Simulation summary

## low-density amorphous InGaZnO4 (4.75 g/cm³), Zn atom (bonded to 5 O at 1.88 to 2.46 Å), defect-free, quenched sample 2
r2SCAN with semicore states results
remark: such values missed their lab check; a learned potential made the glass
⁶⁷Zn NQCC (C_Q): -29.0 MHz